Computed values

When H2LiNSr2 (#62) is calculated with r²SCAN, the mean Bader effective charge QB of Li is 0.86 e, the mean Bader effective charge QB of Sr is 1.42 e, the mean Bader effective charge QB of N is -2.07 e and the mean Bader effective charge QB of H is -0.81 e. When Fe6NbP4 (#187) is calculated with r²SCAN, the mean Bader effective charge QB of Nb is 1.37 e, the mean Bader effective charge QB of Fe is 0.35 e and the mean Bader effective charge QB of P is -0.87 e. We ran r²SCAN on Rh4GaAs (Pmc21) and found that its mean Bader effective charge QB of Rh is -0.22 e, its mean Bader effective charge QB of Ga is 0.65 e and its mean Bader effective charge QB of As is 0.22 e. When ZrIr2In7 (I4/mmm) is calculated with r²SCAN, the mean Bader effective charge QB of Zr is 1.20 e, the mean Bader effective charge QB of Ir is -1.36 e and the mean Bader effective charge QB of In is 0.22 e. We ran r²SCAN on CuLa3Rh (#14) and found that its mean Bader effective charge QB of La is 1.04 e, its mean Bader effective charge QB of Rh is -1.71 e and its mean Bader effective charge QB of Cu is -1.40 e. We ran r2SCAN+U on Pb8Fe3F24 (P-1) and found that its mean Bader effective charge QB of Pb is 1.63 e, its mean Bader effective charge QB of Fe is 1.96 e and its mean Bader effective charge QB of F is -0.79 e. When Cr2LuO8Y (#22) is calculated with r2SCAN+U, the mean Bader effective charge QB of Lu is 2.29 e, the mean Bader effective charge QB of Y is 2.30 e, the mean Bader effective charge QB of Cr is 2.11 e and the mean Bader effective charge QB of O is -1.10 e. When Cs6NbP4 (#186) is calculated with r2SCAN+rVV10, the mean Bader effective charge QB of Cs is 0.71 e, the mean Bader effective charge QB of Nb is 1.46 e and the mean Bader effective charge QB of P is -1.43 e. When ZrNi2P2 (P-3m1) is calculated with r²SCAN, the mean Bader effective charge QB of Zr is 1.73 e, the mean Bader effective charge QB of Ni is 0.11 e and the mean Bader effective charge QB of P is -0.98 e. We ran r²SCAN on Ag10InMg6 (#162) and found that its mean Bader effective charge QB of Mg is 1.55 e, its mean Bader effective charge QB of Ag is -0.89 e and its mean Bader effective charge QB of In is -0.47 e. When Ge3La2Zn (#25) is calculated with r²SCAN, the mean Bader effective charge QB of La is 1.43 e, the mean Bader effective charge QB of Zn is -0.32 e and the mean Bader effective charge QB of Ge is -0.84 e. We ran r²SCAN on Ge2Mg2NiPd (#72) and found that its mean Bader effective charge QB of Mg is 1.59 e, its mean Bader effective charge QB of Ni is -0.40 e, its mean Bader effective charge QB of Pd is -0.90 e and its mean Bader effective charge QB of Ge is -0.94 e.